DFT results

HSE06+BSE run on rubidium tellurite [P321, trigonal], biaxially strained by +1.5% in the (0001) plane, cell otherwise fixed finished: E_b (lowest direct exciton) = 1.865 eV, optical gap (lowest bright exciton) = 3.374 eV, n_BSE(589 nm) = 1.817
HSE06+BSE run on KCuCl2 [I-42d], +1.5% biaxial strain in the (001) plane, other dimensions held finished: E_b (lowest direct exciton) = 0.714 eV, optical gap (lowest bright exciton) = 2.230 eV